r2SCAN predicts that MoNiAl2 (Fm-3m) (+3% biaxial strain in the (001) plane) has a softest optical mode frequency at q = 0 (negative if unstable) of 166.4 cm^-1.
r2SCAN predicts that tetragonal Zn<sub>2</sub>MgBeTe<sub>4</sub> (#111) has a softest optical mode frequency at q = 0 (negative if unstable) of 57.69 cm^-1.
rVV10 gives tetragonal BiYO<sub>2</sub>I<sub>2</sub> (#99) a softest optical mode frequency at q = 0 (negative if unstable) of 48.14 cm^-1.
MACE-MPA-0 (machine-learned potential) predicts that trigonal CuCo<sub>2</sub>Nb<sub>3</sub> (#164) has a softest optical mode frequency at q = 0 (negative if unstable) of 74.93 cm^-1.
r²SCAN+rVV10 gives monoclinic HfSn<sub>2</sub>Te<sub>6</sub> (#12) (constrained to the Sn<sub>2</sub>TiTe<sub>6</sub> lattice) a softest optical mode frequency at q = 0 (negative if unstable) of 23.92 cm^-1.
SevenNet-0 (machine-learned potential) gives cubic TaAlPb<sub>2</sub>O<sub>6</sub> (#225) (at 1.5 GPa) a softest optical mode frequency at q = 0 (negative if unstable) of -30.32 cm^-1.
r2SCAN predicts that trigonal PbSi<sub>3</sub> (#156) (remark: metallic, and in good metals electrons carry most of the heat; the lattice part leaves out scattering by electrons, so may be too high) has a softest optical mode frequency at q = 0 (negative if unstable) of 62.64 cm^-1, a lattice thermal conductivity (κ<sub>xx</sub> + κ<sub>yy</sub> + κ<sub>zz</sub>)/3 at 300 K of 31.32 W m⁻¹ K⁻¹, a κ<sub>ph</sub>(300 K) perpendicular to the c axis of 37.12 W m⁻¹ K⁻¹, a κ<sub>L</sub> along the c axis at 300 K of 19.73 W m⁻¹ K⁻¹ and an average κ<sub>L</sub> at 300 K (isotopically pure) of 32.24 W m⁻¹ K⁻¹.
SevenNet-l3i5 (machine-learned potential) gives Ba3La4O9 (R32) a softest optical mode frequency at q = 0 (negative if unstable) of -27.76 cm^-1.